First-principles data

* In3Ga2AlN6 (P3m1, No. 156): GFN1-xTB (tight binding) bulk modulus 86 GPa
* Li2MgPb (P6_3/mmc, No. 194), biaxially strained by -1.2% in the (10-10) plane: r2SCAN meta-GGA energy relative to the unstrained cell 1.330 meV/atom, mean in-plane stress, positive in tension -0.788 GPa